Calculated properties

- rhombohedral BiFeO3 in R3c: HSE06 calculated bandgap energy 3.55 eV
- Y15MoPt16P16 in Fmm2: r²SCAN max. atomic moment 1.89 μB, volume magnetization μ_0M 0.00 T, absolute DOS spin polarization at E_F 0.00 %, FM stabilisation energy against the most favourable competing order -12 meV per magnetic atom
- Hg2Cd2ZnTe5 in C2: r2SCAN+rVV10 shallow-donor binding energy in the hydrogenic effective-mass approximation 3.3 meV, hydrogenic donor radius 150.3 Å, static dielectric constant for point-charge screening 14.7
- Bi8Rh8O27 in R3m, neutral O vacancy: r²SCAN change in total supercell magnetisation on introducing a vacancy 0.00 μB
- Li2TcI6 in R-3: r2SCAN+rVV10 electron density-of-states effective mass 5.02 m_0, hole density-of-states effective mass 1.81 m_0, minimum energy separation to the next conduction band for states near the CBM 0.01 eV, minimum directional electron effective mass 2.83 m_0, heaviest principal electron mass 4.11 m_0, energy separation between the CBM and the opposite-spin conduction band edge 0.00 eV
- Zr3TaN4 in R-3m: r²SCAN bulk modulus B 283 GPa
- (102) CaHf2N3 surface in Pnma: r²SCAN WF 2.12 eV
- CuGa2AsS2 in I-4m2, (001) surface: r²SCAN surface energy σ 0.42 J m⁻²
- N-Nb2O5 in C2/m: HSE06 calculated minimum direct band gap 3.61 eV, calculated SOC-corrected band gap 3.19 eV, ρ_calc 4.51 g/cm3, energy relative to competing phases -76 meV per atom; vs lab value: Nb2O5 (amorphous): band gap = 3.4 eV; Nb2O5 (orthorhombic, Pbam): band gap = 3.5 eV; Nb2O5 (phase not stated): density = 4.47 g/cm³ (theoretical (fully dense))
- ScRuAl in I4mm: r²SCAN total magnetic moment per atom 0.00 μB per atom
- BiRuTe in P21/c: r2SCAN+rVV10 heat of formation -0.23 eV atom⁻¹
- Zn3Se2S in Cmc21: HSE06+D3 total magnetic moment per atom 0.00 μB per atom